Computed values

LAK run on PbC₂O₄ (space group P1̄), two-dimensional (2D) nanosheet, 2-layer stack finished: electron affinity = 2.57 eV
WC run on intermetallic WMo₂ (space group Fmmm), (001) surface plane, d_slab = 13.3 Å (remark: doubtful: it includes the strain energy of another functional's geometry) finished: surface energy = 3.10 J/m2